| formula | case | theory | remark | result |
|---|---|---|---|---|
| free-standing (011) slab of polar orthorhombic (Pca21) HfO2 with 6 cation layers | polar axis [001], positive face: F⁻ added, negative face: O → F, 1 each per 37 Å² | r2SCAN+rVV10 | not checked against measurements | cation interlayer distance d_1,2, counted from the positive polar face 1.386 Å; cation interlayer distance d_2,3, counted from the positive polar face 1.974 Å; cation interlayer distance d_3,4, counted from the positive polar face 1.709 Å; cation interlayer distance d_4,5, counted from the positive polar face 1.881 Å; cation interlayer distance d_5,6, counted from the positive polar face 1.593 Å |
| vacuum-separated Hf0.5Zr0.5O2 (-111) slab containing 5 cation layers and constructed from the monoclinic structure (space group P21/c) | clean surfaces, Hf and Zr occupying alternate lattice planes | r2SCAN+rVV10 | not checked against measurements | out-of-plane distance between metal-ion layers 1 and 2, numbered from each free surface and averaged over the two 3.163 Å; out-of-plane distance between metal-ion layers 2 and 3, numbered from each free surface and averaged over the two 3.152 Å |